Computed values

- LaRh₂As (Pnma, #62): r²SCAN+rVV10 B_0 139 GPa
- NaCr4Tc(CO)20(C2HNF2)3(CN)F2 (P1): r²SCAN+rVV10 (remark: the magnetic order is undecided) highest magnetic moment on any atom 2.94 Bohr magnetons, J_s 0.06 T, energy advantage of parallel spin alignment over the best alternative arrangement 0.0 meV per magnetic atom